## rearranged form of fluorinated wurtzite ZnO(10-10), with F, recoil ejection of O from the surface, kick along the outward normal to the O atom, which has 3 O-Zn bonds to the surface and lies 1.73 Å below the highest atom, 1.34 nm² cell at 0 K, one trajectory after a recoil of 7.284 eV
r2SCAN molecular dynamics results
force on oxygen directed back towards the surface at 91 fs: 0.11 eV/Å